DFT results

Calculations on monoclinic Cu<sub>4</sub>AgSn (C2/m) with PET-MAD-S 1.6 (machine-learned potential) (remark: doubtful: it relaxed to a cell whose proportions differ from the given one's by over 8%) yield a formation enthalpy of 0.09 eV atom⁻¹. Calculations on Au6Si (P4/mmm) with AM05 yield an atomic volume of 17.4 A^3/atom. Calculations on scheelite-type CaMoO4 (I41/a) (+2.25% shear strain between [110] and [001]) with WC yield an elastic strain energy of 0.709 meV/atom and a shear stress τ of 0.797 GPa. Calculations on trigonal Ge<sub>3</sub>S<sub>2</sub>Te<sub>4</sub> (P3m1) (under 4 GPa pressure) with DFT-r2SCAN yield a density of states N(E) averaged over approximately E<sub>F</sub> ± 0.2 eV of 0.544 states/eV per atom.